We ran r2SCAN on a neutral Ti-site vacancy (V$_\text{Ti}$) (next to 12 Ti) in AlTi$_7$ in Fm$\bar{3}$m, No. 225 (32-atom simulation cell) and found that its average outward movement of the atoms coordinating the defect site is 0.046 Å and its largest host-atom relaxation distance is 0.046 Å.